- Hf5Co2Au intermetallic (No. 140): MS-PBEl DOS within ~0.4 eV of E_F 0.944 states/eV per atom
- L21 TiCu2Al, substitutional Ga impurity at the Ti site (Ga(Ti)), 1 in 8: r²SCAN DOS within ~0.4 eV of E_F 0.387 states/eV per atom
- IrNi5 intermetallic (No. 189): r²SCAN DOS within ~0.4 eV of E_F 1.187 states/eV per atom, spin polarisation near the Fermi level -68.53 %, largest local magnetic moment (spin contribution) 0.908 μ_B
- Li2NiCu9 intermetallic (No. 164): HSE06 DOS within ~0.4 eV of E_F 0.260 states/eV per atom, energy of mixing ΔE_mix (reference states: LiCu3 and NiCu3, both in space group Pm-3m) -13.55 meV per atom